DFT results

Task: estimate the r²SCAN result for Ga2Sc5Te (I4/mcm).
Answer: states at Fermi level with spin-orbit coupling 0.72 per eV per atom